Fe4AlGe (space group C2/m) | DFT (r2SCAN) | G-modulus 71 GPa | tensile modulus 184 GPa